Crystal, Space group, Theory, Bulk modulus [GPa]
Y2Ir5B4, Fmmm, PBEsol, 234
ilmenite-type ZnGeO3, -, r2SCAN+rVV10, 203
naldrettite (Pd2Sb), -, LDA, 165
CuNi2Li5N3, "Amm2, No. 38", r2SCAN, 79